crystal; system; method; remark; result
gaseous NbF4(NHMe); name: tetrafluoro(methylamido)niobium; ωB97M-V//ωB97X-D3(BJ); "not checked against measurements; the ion is at best metastable"; adiabatic ionization potential 9.26 eV
amorphous indium gallium zinc oxide with an atomic ratio of In:Ga:Zn = 1:3:6; O atom (neighbours Ga at 1.88 Å (which has 4 O), Zn at 2.01 Å (4 O), Zn at 2.02 Å (4 O), Ga at 2.10 Å (5 O)), no defects, quench #2, broadening = 1 eV, energy calibrated to expt. ZnO peak; r2SCAN with half a core hole; "not checked against measurements; a learned potential made the glass"; "O K-edge XANES peak height (absolute cross section, peak 1 of 3) 0.99 Mb; oxygen K-edge photoabsorption cross section at peak 2 of 3 0.86 Mb; peak absorption cross section σ_peak at the oxygen K edge (3rd peak out of 3) 1.18 Mb"
reaction SiClF₂* → SiF₂* + Cl* on Ru/Si-terminated CsCl-type RuSi(110); -; harmonic transition-state theory on optB88-vdW//rev-vdW-DF2; the same calculation in rev-vdW-DF2 missed its lab check on barriers; "lg(k_fwd/s⁻¹) at 200 °C 4.4; lg(k_fwd/s⁻¹) at 300 °C 5.8; lg(k_fwd/s⁻¹) at 400 °C 6.9; log10 kb (s⁻¹ per site, unit coverages) at 300 °C 9.9"
amorphous phase of Al₂O₃; reaction Al-O + H2O → Al-OH + H-O of one molecule with one Al-O bond, one bond selected for low TS and product energies, r = 1.83 Å, CN(attacked Al) = 5 O, CN(leaving O) = 3 Al, angles to the bond at the leaving atom 118° and 148°; rev-vdW-DF2 on r2SCAN+rVV10 geometries; "barely checked against measurements; a learned potential made the glass; other bonds change too; probably about 0.2 eV too low, to judge by coupled cluster on molecules; the search is unsure in glasses with a metal"; E_act with respect to the molecule's most favorable state next to the bond 0.13 eV